First-principles data

| formula | system | theory | remark | result |
|---|---|---|---|---|
| HfO2 in the tetragonal P42/nmc structure with Be replacing 3.12% of the cations, charge-balanced by vacancies on 1.56% of the O sites | lattice-matched to the polar phase's (001) plane under 0% biaxial strain, own minimum-energy orientation, cation disorder from a single Hf31BeO63 SQS | r2SCAN+rVV10 | this method missed its lab check; the tetragonal cell is distorted, and is tetragonal only on average | average low-frequency dielectric constant at constant strain 32.1; strain-clamped static relative permittivity normal to the film, fourfold axis perpendicular to the film normal 34.8; smallest eigenvalue of the static εr tensor at zero strain change 19.2; ε2^S (static, ε1^S ≤ ε2^S ≤ ε3^S, principal values) 34.8; highest principal component of the static clamped-strain permittivity 42.3 |
| gas-phase reaction GeF(OH)3 → GeF(OH)2 + OH | - | PBE0-D3(BJ) | - | initial-state Ge-O bond length for the ligand that is lost 1.740 angstrom; overall Wiberg-Mayer bond order between the leaving ligand and the rest of the complex 0.82; relaxed bond force constant k_relaxed for the bond that dissociates 429 N/m; sum of Bader atomic charges over the leaving ligand in the reactant -0.61 e; unrelaxed electronic dissociation energy 441 kJ mol⁻¹ |
| (Ca, Si)-codoped w-AlN with Ca on 8.33% and Si on 8.33% of cation sites | fully relaxed, single Al40Ca4Si4N48 SQS | GGA-PBEsol | the same calculation in r2SCAN+rVV10 missed its lab check | optical dielectric constant normal to the c-axis 4.73; ion-clamped dielectric constant parallel to c 4.94 |
| silicon-doped wurtzite ZnO (2.08% of the cation sites) with 2.08% compensating cation vacancies | fully relaxed, single Zn46SiO48 SQS | r²SCAN | not checked against measurements | thickness-mode electromechanical coupling coefficient kt² 7.7 % |
| amorphous InGaO_x (In/Ga = 3/1) | O atom (bonded to 4 In; 3.33 Å from the defect) at interstitial H (charge +1; as a hydroxyl; nearest metals In at 2.4 Å, Ga at 2.7 Å, In at 2.7 Å, In at 2.8 Å and In at 2.9 Å) | HSE06 on r2SCAN geometries | such values missed their lab check; a learned potential made the glass; the sign means little, as η is near 1 | ¹⁷O quadrupole coupling C_Q (eQV_zz/h) 1.89 MHz |
| gaseous CH2FI | name: fluoroiodomethane | binary-encounter-Bethe (BEB) theory on Hartree-Fock orbitals with an ωB97M-V threshold | not checked against measurements | total electron-impact ionization cross section at the peak 8.29 Å²; electron energy at which the ionization cross section peaks 68 eV |
| Pt(MeCp)Me3 adsorbed on fluorinated monoclinic ZrO2(-111), with 18.0 F per nm² | coverage 0.75 per nm², intact | ωB97M-V//r2SCAN+rVV10 | not checked against measurements; the surface is metastable, as it has a lower form; a bond of the surface opens | adsorption energy E_ads (negative = exothermic) -0.80 eV |
| bare TiN(100) | reaction Ru(chd)(CO)3 → Ru(chd)(CO)2* + CO* (Ru(chd)(CO)3 = tricarbonyl(1,3-cyclohexadiene)ruthenium) at a full inhibitor layer of bis(dimethylamino)dimethylsilane (bound by SiMe2(NMe2)2 → SiC4H12N* + C2H6N*; 1.1 per nm²), less one molecule per cell,, 1.78 nm² cell, gas at 10 Pa | transition-state theory on optB88-vdW//r2SCAN+rVV10 | not checked against measurements; no saddle was found; the product can fall back, so it assumes a further step that takes 1 s; the products lie above the transition state; with estimated vibrations | log10(r_net / s⁻¹) per site at 150 °C, competing reactions neglected -9.7; log10(r_net / s⁻¹) per site at 250 °C, competing reactions neglected -10.8; log10(r_net / s⁻¹) per site at 350 °C, competing reactions neglected -11.5 |
| bixbyite yttrium sesquioxide | yttrium-site silicon (Si(Y)), charge +1, C2 symmetry, local vibrational mode: the 3rd highest of 4 | PBEsol at r2SCAN's lattice | its lab check passed, but had no case like this | harmonic wavenumber 728 cm-1 |
| surface reaction Al(N(CH3)2)F(ads) → Al(N(CH3)2)(ads) + F(ads) on CoAl(110) with Al/Co termination | - | harmonic transition-state theory on r2SCAN+rVV10//rev-vdW-DF2 | the same calculation in rev-vdW-DF2 missed its lab check on barriers; the slab's lower magnetic state isn't used | log10 kf(200 °C) in s⁻¹ 4.3; log10 kf(300 °C) in s⁻¹ 6.0; log10 kf(400 °C) in s⁻¹ 7.1; log10(k_rev/s⁻¹) at 300 °C, per site at unit coverages 11.2 |
| In-Ga-Zn oxide (amorphous, 10:1:1 metal atomic ratio) | O atom (bonded to 4 In; 3.39 Å from the defect) (the higher in shift of 2 such) at an O vacancy (charge 0; the missing O was bonded to 3 In; nearest metals In at 1.7 Å, In at 2.1 Å, In at 2.1 Å, In at 3.1 Å and In at 3.6 Å) | r²SCAN | not checked against measurements; a learned potential made the glass; with the core hole its sign may differ | initial-state oxygen 1s core-electron binding energy minus its mean value in the film without defects 0.16 eV; initial-state O 1s core-level binding energy shift relative to the same atom in the defect-free structure 0.03 eV |
| reaction in which H2O2 oxidizes the Si-Si bond of the silicon model cluster SiF3-SiH3 in water | extra explicit H2O: 3, etchant: 1 mol/L, reaction type: multistep oxidation | LC-ωPBE-D3(BJ)/SMD//B3LYP-D4 | this method missed its lab check | Gibbs energy of activation at 25 °C taken as the largest increase from the reactants or any preceding minimum 80.8 kJ mol⁻¹; log10(k_Eyring/s⁻¹) per bond at 25 °C with 1 mol/L etchant -1.4 |